Calculated properties

| formula | case | functional | remark | activation barrier (from the adsorbed state) [eV] | transition-state energy (relative to the separated reactants) [eV] | reverse barrier (from the adsorbed products) [eV] | overall barrier (largest rise from any state to a later one, desorption included) [eV] |
|---|---|---|---|---|---|---|---|
| hydroxylated α-cristobalite SiO₂(101) with 4.9 single silanols per nm² | reaction O-SiMe3* + [AlMe2(OiPr)]2 → O-Al2Me3(OiPr)2* + SiMe4 (inhibitor's displacement; following O-H* + SiMe3(NMe2) → O-SiMe3* + HNMe2; the grafted Si is bonded to one O of the surface), in-plane supercell area 1.63 nm² | r2SCAN+rVV10 | not checked against measurements | 2.96 | 2.01 | 3.26 | 2.96 |